Calculated properties

Compound	Symmetry	System	Method	Remark	Mean atomic volume [Å3/atom]
C₃Si	P4̄m2	-	SevenNet-0 (machine-learned potential)	doubtful: it relaxed to a cell whose proportions differ from the given one's by over 8%	7.9
TiHfCN	R3̄m	uniaxially strained by +2% along [112̄0]	r2SCAN meta-GGA	-	11.1